Computed values

Crystal & Case & Theory & Remark & min. Ir-Ir bond distance [Å] & Largest bonded Ir–Ir distance [Å] & Interatomic distance of the Ir-Co bond (substrate to adsorbate) [Å] \\
\hline
clean (111) surface of iridium & surface Ir atom (bonded to 9 Ir, and to Co of the adsorbate; level with the adsorbate-free surface's top heavy atom; one of 2 alike) beside intact adsorbed CoCp2, areal coverage of 0.98 per square nanometer & r2SCAN+rVV10 & partly dissociated, with a bond stretched by over 18%; may be in another magnetic state & 2.69 & 2.75 & 2.65 \\